When the third intermediate in the aqueous cleavage of the Si-N bond of Si(NHSiH3)(OH)2-NHSiH3 (a cluster model of silicon nitride) by acid hydrolysis with H3O⁺ (3 further explicit waters, etchant at 1 mol/L, associative path; at this point: adduct) is calculated with ωB97M-V/SMD//B3LYP-D4, the WBI of the Si–N bond to the leaving group is 0.69 and the leaving-nitrogen IAO charge is -1.15 e.
When Ta_Hf–O_i in HfZrO4 (HZO) [Pc, no. 7] (alloy with ordered site occupancies, energetically preferred defect structure taken separately for each charge) is calculated with DD-r²SCAN (remark: not checked against measurements), the trace of the relaxation volume tensor for q = -2, EF at the VBM is 5.8 Å³ and the ΔV_rel (q = -2, EF = EC) is 1.5 Å³.
When wurtzite GaN alloyed with Be and Ge at 25% and 25% of the cation sites, respectively (zero stress, one Ga24Be12Ge12N48 special quasirandom structure (SQS), single-domain) is calculated with DFT (r2SCAN) (remark: not checked against measurements), the e33 piezoelectric coefficient is 0.45 C m⁻², the e31 piezoelectric coefficient is -0.22 C m⁻², the e15 piezoelectric coefficient is -0.14 C m⁻² and the e31,f is -0.32 C m⁻².
We ran RPBE at r²SCAN's lattice on Be_Al–V_As in zinc-blende aluminum arsenide (charge state -1, Cs symmetry) and found that its average distance between the defect Be and its 3 neighbouring As atoms in a supercell of 64 lattice sites sampled at a single k-point is 2.213 Å.
We ran DFT (r2SCAN) on a Ga atom (bonded to 5 O; to 4 O without the defect; 3.74 Å from the defect) at an O vacancy (charge +2; the missing O was bonded to 2 Ga and 1 Zn; nearest metals Zn at 2.0 Å, Ga at 2.2 Å, Ga at 2.9 Å, Zn at 3.3 Å and Ga at 3.5 Å) in non-crystalline Ga-Zn oxide of metal composition Ga:Zn = 1:1 (remark: not checked against measurements; a learned potential made the glass; without the cell's charged background, about 0.2 eV higher per unit of positive charge; with the core hole its sign may differ) and found that its Ga 1s BE shift (initial state only) vs. mean Ga BE of the defect-free film is -0.21 eV and its initial-state contribution to the Ga 1s binding energy shift, referenced to the same atom with no defect present is -0.13 eV.
We ran HSE06 on r²SCAN+rVV10 geometries on polar orthorhombic Hf0.5Zr0.5O2 with Sn substituting for 6.25% of the cations (film orientation (001), 0% biaxial strain, single quasi-random Hf15Zr15Sn2O64 supercell, lowest unconstrained path located for switching 32 formula units) and found that its computed VBM–CBM gap (at the transition state) is 5.39 eV.
When grain-boundary P in fcc Cu (Σ13 symmetric tilt, plane (510), axis [001]) (substitutional at Cu site, 3.07 solute atoms/nm²) is calculated with r²SCAN + Landauer transport (remark: this method missed its lab check on pure metals' clean boundaries; may not be converged), the additional specific resistance due to the solute is 0.239 fΩ m², the specific resistance is 0.351 fΩ m², the ⟨R⟩, average electron reflection probability is 28.4 % and the conductance per area from the Landauer formula is 0.8086 ×10¹⁵ S/m².
When the point defect Pb_Cu in cuprite cuprous oxide is calculated with hybrid DFT (HSE06), the nearest-neighbor Pb-O distance (charge state +1) is 2.32 Å, the lead displacement from the lattice site in the +1 charge state is 0.03 Å, the nearest-neighbor Pb-O distance (charge state 0) is 2.40 Å and the lead displacement from the lattice site in the 0 charge state is 0.02 Å.
When the ligand transfer F* + Sn(CH3)4 → CH3* + SnF(CH3)3, which hands CH3 to a top Zn atom (originally bonded to 4 F and 1 O) on fluorinated wurtzite ZnO(10-10) with 11.9 F/nm² (simulation cell with a 1.34 nm² cross-section parallel to the surface) is calculated with HSE06-D3(BJ)//r²SCAN+rVV10 (remark: not checked against measurements; the surface is metastable, as it has a lower form), the energy of the lowest-energy bound state located relative to the separated reactants is -0.73 eV and the reaction energy from the most stable bound state found to the separated products is 1.24 eV.
We ran transition-state theory on PBEsol on a single Ag adatom on the Ru(10-10) surface (remark: the same calculation in r2SCAN+rVV10 missed its lab check on barriers) and found that its k_hop per path along the easiest direction (T = 25 °C) is 6e+09 s⁻¹, its k_hop per path along the easiest direction (T = 100 °C) is 2.2e+10 s⁻¹ and its k_hop per path along the easiest direction (T = 250 °C) is 9.4e+10 s⁻¹.
When cleavage on the (0001) plane of WS2 (tungsten disulfide) [P63/mmc, no. 194] (2H, S/S termination, interplanar spacing 3.12 Å at the cut) is calculated with r²SCAN+rVV10, the elastic stiffness C′_33 (x′_3 along the plane normal) is 50 GPa.
When an O atom (bonded to 1 In, 1 Ga and 2 Zn; 2.52 Å from the defect) at interstitial H (charge -1; as H on metal; nearest metals Ga at 1.6 Å, Ga at 1.9 Å, Zn at 3.1 Å, In at 3.1 Å and Ga at 3.4 Å) in a-InGaZnO (In:Ga:Zn = 2:1:2) is calculated with LAK on r²SCAN geometries (remark: such values missed their lab check; a learned potential made the glass; usually not the lowest form at this charge; includes a lasting rearrangement of the glass), the C_Q(¹⁷O) is 3.93 MHz.
When Sc-N bond breaking by HF(aq) in ScN modeled as a ScCl2(H2O)-NHSc(OH)2(H2O) cluster (3 additional explicit waters, etchant concentration 1 mol/L, via initial coordination of the entering group to the metal) is calculated with ωB97M-V/C-PCM//B3LYP-D4 (remark: this method missed its lab check; the metal has fewer neighbors than in many solids, so may react far more easily than its film; the metal may hold too few waters; ωB97M-V's barriers on metals are below measured ones; forms with a further bridge, which can be much lower, were left out), the Gibbs free energy barrier at 25 °C (largest rise from the reactants or any preceding minimum) is 76.7 kJ/mol and the log10 of the Eyring rate constant per bond (s⁻¹) at 25 °C and 1 M etchant is -0.6.
We ran RPBE//rev-vdW-DF2 on the reaction Ru(tmm)(CO)3* → Ru(CH2C(CH)CH2)(CO)3* + H* on Al/Ru-terminated RuAl(110) (tmm: trimethylenemethane) (remark: this method puts whole depositions too far uphill; a pose with a barely broken bond is lower; a ligand is bound by another atom than usual) and found that its reaction energy relative to isolated adsorbed species, without coadsorbate interactions is -0.95 eV.
We ran PBE0-D3(BJ)/SMD//B3LYP-D4 on the aqueous cleavage of the Si-N bond of Si(OH)3-NHSi(NH2)3 (a cluster model of silicon nitride) by OH⁻ (3 further explicit waters, etchant at 1 mol/L, associative path) (remark: this method missed its lab check) and found that its ΔGPC relative to isolated reactants (T = 25 °C) is -40.9 kJ/mol.
We ran r²SCAN+rVV10//rev-vdW-DF2 on the reaction TiCpCl3(g) + 2 (CH3)3CNH2(g) → TiN(s) + CpH(g) + CH3C(CH2)CH3(g) + CH3C(CH3)NH(g) + CH3(g) + 3 HCl(g) (remark: this method missed its lab check, putting depositions too far uphill) and found that its electronic contribution to the reaction energy is 5.83 eV, its free energy of reaction, ΔGr, at 200 °C and a partial pressure of 1 bar for each gas is 2.31 eV, its free energy of reaction, ΔGr, at 300 °C and a partial pressure of 1 bar for each gas is 1.71 eV and its free energy of reaction, ΔGr, at 400 °C and a partial pressure of 1 bar for each gas is 1.12 eV.
We ran rev-vdW-DF2 on the reaction HCOOH* → CHOH* + O* on Rh(111) precovered with 1.9 (MeCp) per nm² (1.57 nm² cell) (remark: not checked against measurements) and found that its reaction energy relative to isolated adsorbed species, without coadsorbate interactions is 0.09 eV.
We ran optB88-vdW//rev-vdW-DF2 on the reaction Al(C2H5)2(Cp)* → Al(C2H5)(Cp)* + C2H5* on Al-terminated NiAl(100) (remark: the same calculation in rev-vdW-DF2 missed its lab check) and found that its ETS − E(gas-phase reactant) is -2.56 eV.
When the band of the skeletal bend at N bonded to two C and two Ir (mixed with the rock of CH3 bonded to N; the highest in wavenumber of 3 such; one mode per cell) at the reacting site before the step SiMe3* → SiMe2* + Me* (earlier: SiMe3(NMe2) dissociates at its bond to NMe2) on bare iridium (111) substrate (cell covering 1.0 square nanometres) is calculated with r²SCAN+rVV10, the share of the assigned vibration in the band is 53 %.
We ran RPBE//rev-vdW-DF2 on the reaction CH3OH* → CH3* + OH* on Mo(321) precovered with 3.6 N(CH3)2 per nm² (1.11 nm² cell) (remark: the reactant is unbound in this method, so this means little) and found that its forward barrier Ea,fwd, referenced to the adsorbed reactant is 0.88 eV.
When the point defect V_O in theta-alumina (on O bonded to 3 Al at 1.79 Å on average, magnetization 1 μB per cell at charge +1 and 0 μB per cell at charge 0, not the lowest-energy form at charge +1) is calculated with DFT (r2SCAN) (remark: one charge is never the lowest (negative U); such values missed their lab check), the emission linewidth at 0 K for electron capture by the +1 charge state is 0.72 eV.
We ran hybrid DFT (HSE06) on Ir on W's site in WO3 [P21/c] (remark: a charge may not be stable; a further charge may be stable) and found that its highest stable charge state is 3 e.
When Al_Sn–Ta_Sn in cassiterite (tin dioxide) (charge +1, spin 1/2, about Cs symmetry, nucleus: Ta with 6 O at 1.92 to 2.06 Å, part of the defect, 4.7 Å from the atom with the most spin) is calculated with r²SCAN on HSE06 geometries, the ∫(ρ↑ − ρ↓) dV over the atom's Voronoi cell is -0.001 electrons.
We ran ωB97M-V//r²SCAN+rVV10 on a neutral Sb atom on As's site in clean GaAs(110), strained by +3.0% in its plane (1.44 nm² cell) (remark: r2SCAN+rVV10 missed its lab check) and found that its ΔE_seg(L6→L1, the top layer), negative for favourable segregation is -0.24 eV, its energy change on moving the atom from the sixth layer to the second layer is -0.01 eV, its E_seg (layer 6 → layer 3), negative if favorable is -0.05 eV and its E_seg(6→4), negative = favourable is -0.02 eV.